Calculated properties

We ran HSE03 on Hf$_{2}$RhAl$_{3}$ (space group R$\bar{3}$m, no. 166) and found that its near-Fermi-level density of states (DOS, window half-width ≈ 0.4 eV) is 0.582 states/eV per atom.
We ran MACE-MPA-0 (machine-learned potential) on Sr2Cu3S3O2 (space group Imm2) and found that its highest Γ-point phonon frequency of the simulation cell is 365.8 1/cm.